Computed values

compound & space group & functional & result \\
\hline
hexagonal CuRhO$_{2}$ & #194 & r²SCAN & Cu 3d PDOS per atom integrated over occupied states 9.6; occupied Cu 3d band center relative to the valence band maximum -1.86 eV; Rh 4d PDOS per atom integrated over occupied states 7.3; occupied Rh 4d band center relative to the valence band maximum -2.48 eV; O 2p PDOS per atom integrated over occupied states 4.9; occupied O 2p band center relative to the valence band maximum -5.42 eV \\
rhombohedral Ti$_{3}$SbS$_{8}$ & #166 & r2SCAN+rVV10 & 11 component of the elastic stiffness tensor in Voigt notation 143 GPa; 12 component of the elastic stiffness tensor in Voigt notation 31.9 GPa; 13 component of the elastic stiffness tensor in Voigt notation 10.5 GPa; 33 component of the elastic stiffness tensor in Voigt notation 35.0 GPa; 44 component of the elastic stiffness tensor in Voigt notation 5.9 GPa; 14 component of the elastic stiffness tensor in Voigt notation 1.5 GPa \\
tetragonal LiCoAs & #129 & r²SCAN & elastic shear modulus 38.8 GPa; modulus of elasticity 96.2 GPa; Poisson ratio 0.24; density ρ 5.43 g/cc; bulk modulus of elasticity 61.2 GPa; universal anisotropy index (5G_V/G$_{R}$ + K$_{V}$/K$_{R}$ − 6) 0.90 \\
triclinic C$_{4}$H$_{14}$Br$_{4}$N$_{2}$Pb & #2 & r2SCAN+rVV10 & conduction-band effective mass at 2° from [110] 0.22 mₑ; electron effective mass along [1$\bar{1}$0] 0.79 mₑ \\
LiPaAsO & P4/nmm & r²SCAN & free-carrier plasma energy without interband screening 1.08 eV; smallest eigenvalue of the unscreened plasma frequency tensor 1.02 eV; energy of the lowest plasmon mode 16.09 eV; solar absorptance of an opaque sample 66 %; T$_{lum}$ (film thickness 10 nm) 47 %; spectral width of the hyperbolic regime 0.00 eV \\
tetragonal CaLa$_{2}$Pt$_{2}$ & #127 & r²SCAN & E$_{f}$ -1.0 eV atom⁻¹ \\
MnP2S6 & C2/c & r2SCAN shifted to the HSE06 gap & threshold energy for direct absorption of 1 per micrometer 3.18 eV; calculated onset–gap separation (E$_{onset}$ − E$_{gap}$) 0.16 eV; threshold energy for direct absorption of 10 per micrometer 3.36 eV; α at 589 nm (direct transitions only) 0.00 per μm; theoretical maximum power conversion efficiency of a 0.5 μm thick solar cell from direct absorption 3.0 % \\
monoclinic KTlFe$_{2}$Cl$_{8}$ & #12 & r2SCAN+U+rVV10 shifted to the HSE06 gap & threshold energy for direct absorption of 1 per micrometer 3.40 eV; calculated onset–gap separation (E$_{onset}$ − E$_{gap}$) 0.08 eV; threshold energy for direct absorption of 10 per micrometer 3.53 eV; α at 589 nm (direct transitions only) 0.00 per μm; theoretical maximum power conversion efficiency of a 0.5 μm thick solar cell from direct absorption 1.7 % \\
YPtSi3 & P2/m & r²SCAN & density of states at the Fermi energy including spin-orbit interaction 0.21 per eV per atom; cohesive energy per atom with spin-orbit coupling (SOC) 5.45 eV atom⁻¹ \\
Ca2Pd5Ga2Al & P4/mbm & r²SCAN & minimum palladium–gallium bond distance d$_{min}$ 2.49 Å; minimum palladium–aluminum bond distance d$_{min}$ 2.67 Å; minimum calcium–gallium bond distance d$_{min}$ 2.86 Å \\
SrGd2O4 & Fd-3m & r²SCAN & 11 component of the elastic stiffness tensor in Voigt notation 143 GPa; 12 component of the elastic stiffness tensor in Voigt notation 94.7 GPa; 44 component of the elastic stiffness tensor in Voigt notation 52.8 GPa \\
CsAcVS4 & P21/m & HSE06 & maximum absolute site-projected moment within V spheres 0.88 μB \\